Mg8Cd8Zn15PtTe32 [P-4] by HSEsol -> calculated E_gap 0.8 eV
ScMn6Ge6 [P6/mmm] by DFT (r2SCAN) -> calculated E_gap 0.0 eV